Calculated properties

1. WTc<sub>4</sub>Si<sub>3</sub>(211) surface in I4/mcm, tetragonal: DFT-r2SCAN vacuum work function 4.66 eV